Within r2SCAN+rVV10, polar orthorhombic Hf$_{0.5}$Zr$_{0.5}$O$_2$ (space group 29) with cation-site Ba at 3.12% and compensating O vacancies on 1.56% of the O sublattice (film orientation (111), -3% biaxial strain, Zr$_{16}$Hf$_{15}$BaO$_{63}$ simulation cell, one quasi-random structure) is found to have a Born effective charge Z* of Ba (average) of 2.89 e, a Born effective charge Z* of Hf (average) of 5.24 e, a Born effective charge Z* of Zr (average) of 5.31 e and a Born effective charge Z* of O (average) of -2.64 e.